Calculated properties

At the DFT-HSE06 level, a thin film exposing the (100) face of Zr2ZnAl intermetallic (t_film ≈ 11 Å, surface ∥ parent {110}_tet) shows an E_vac − EF of 3.90 eV.

At the DFT-r2SCAN level, Al2GaIr2PdTa3 [Amm2] shows an average DOS within approximately ±0.4 eV of the Fermi level of 0.460 states/eV per atom.

According to DFT-HSE06, a CuOSSc(101) slab [P4/nmm] (6.6-Å-thick slab) has a calculated minimum direct band gap of 2.899 eV.

According to DFT-HSE06, ordered IrPt3Ge0.5Si3.5 [Pm] has an average DOS within approximately ±0.4 eV of the Fermi level of 0.160 states/eV per atom.